Calculated properties

* BiBr (C2/m), at the lattice parameters of BiI: DFT (LDA) theoretical smallest direct gap 0.260 eV
* InP: PBE+D3(BJ) theoretical smallest direct gap 0.561 eV [experimental value: band gap = 1.34 eV (zincblende, 298 K, direct)]
* ε1-Cu3Ge (Pmmn): r²SCAN+D3(BJ) (remark: doubtful: it includes the strain energy of another functional's geometry) formation energy 0.00 eV per atom
* Pb2ScVO6 (Amm2): DFT (r2SCAN) lowest optical phonon at the zone centre (negative if imaginary) 49.24 cm⁻¹
* ordered BiSbSe1.5Te1.5 (Cm): r²SCAN+rVV10 (remark: doubtful: it includes the strain energy of another functional's geometry) formation energy -0.24 eV per atom
* orthorhombic BaI2, +4.5% biaxial strain parallel to (001): MACE-MPA-0 (machine-learned potential) lowest optical phonon at the zone centre (negative if imaginary) 12.52 cm⁻¹
* BaH2 (P63/mmc): DFT (LDA) mean electronic relative permittivity 5.509
* ordered Ta0.125Nb0.875C (P2/m), +1% biaxial strain parallel to (001): DFT-PBEsol longest distance from Nb to its first shell of neighbours 2.241 Å, strain normal to the (001) plane -0.712 %
* La2IrSn4 (Amm2), +2% biaxial strain parallel to (010): DFT-PBEsol density of states within about 0.2 eV of the Fermi level 0.543 states/eV per atom, energy relative to the unstrained cell 7.174 meV/atom, mean in-plane stress, positive in tension 2.317 GPa
* PbSnPBi (R3m): PBEsol0 theoretical band gap 1.01 eV
* ordered In0.75Ga0.25Te0.5Se0.5 (C2): DFT (r2SCAN) lattice constant a 10.84 Å, lattice constant b 8.559 Å, lattice constant c 6.731 Å, density 5.607 g/cm³, mean distance to the nearest neighbour 2.712 Å, β of the conventional cell 128.3 °
* YScInN3 (P3m1): PET-OMAD-S+D3(BJ) (machine-learned potential) volume 12.3 Å³ per atom
* ordered Ba0.5Ca0.5NbO3 (P4/mmm): SevenNet-0 (machine-learned potential) (remark: without LO-TO splitting) highest zone-center phonon frequency 651 cm⁻¹
* CuPt-ordered In0.5Ga0.5As (R3m), +2% biaxial strain parallel to (0001): DFT-PBEsol (remark: without LO-TO splitting) highest zone-center phonon frequency 242 cm⁻¹
* WCrO6 (Fm-3m): DFT-PBE (remark: doubtful) volume 12.9 Å³ per atom
* MoW2O9 (Cmmm): DFT-PBEsol theoretical band gap 0.26 eV
* CdHgSTe (P3m1), -1.5% biaxial strain in the (0001) plane: SevenNet-l3i5 (machine-learned potential) lowest optical phonon at the zone centre (negative if imaginary) 24.80 cm⁻¹
* TiMo2NbS8 (P3m1), -1% biaxial strain parallel to (0001): PBE+D3(BJ) strain normal to the (0001) plane 0.318 %
* HgBe3S3Se (P3m1): DFT-PBE elastic constant C33 181.8 GPa, elastic constant C44 22.81 GPa, Poisson's ratio (Hill average) 0.298, longitudinal speed of sound in a polycrystal 4.995 km/s, transverse speed of sound in a polycrystal 2.681 km/s, elastic Debye temperature 341.9 K
* ordered Hf0.25Zr0.5Ti0.25O2 (C222): DFT-PBEsol theoretical smallest direct gap 2.993 eV
* MnFe5 (P2/m), +1% biaxial strain parallel to (010): DFT-PBEsol density of states within about 0.2 eV of the Fermi level 1.041 states/eV per atom, spin polarisation near the Fermi level 46.83 %, largest spin moment on one atom 2.246 μB, mean in-plane stress, positive in tension 4.071 GPa
* Al6PAs2Sb3 (P3m1), +0.75% biaxial strain parallel to (0001): PET-OMat-S (machine-learned potential) (remark: without LO-TO splitting) highest zone-center phonon frequency 416 cm⁻¹
* SnGeSiN4 (Cm), under biaxial strain of +1% in the (001) plane, other dimensions fixed: DFT-PBEsol mean electron effective mass 0.24 electron masses
* In2Cd3SnO8 (Cm): SevenNet-0 (machine-learned potential) volume 14.9 Å³ per atom